First-principles data

LaYAuSi3 in Fmmm / r²SCAN / abs. cross section per particle volume (small sphere in water, 400–700 nm): 14 μm²/μm³ / abs. cross section per particle volume (small sphere in water, 700–1350 nm): 4.9 μm²/μm³
Cu₄ZnSi in Cmcm, no. 63 / r²SCAN / abs. cross section per particle volume (small sphere in water, 400–700 nm): 21 μm²/μm³ / abs. cross section per particle volume (small sphere in water, 700–1350 nm): 2.4 μm²/μm³